{"formula": "Nb3S", "sg": "No. 5", "case": "substitutional N on the S site, 1/8 substitution", "xc": "GGA-PBEsol", "substitution energy [eV]": 1.56}
{"formula": "Cr3GeC", "sg": "No. 63", "case": "substitutional Si on the Ge site, 1/6 substitution", "xc": "r²SCAN", "remark": "doubtful", "substitution energy [eV]": -0.45}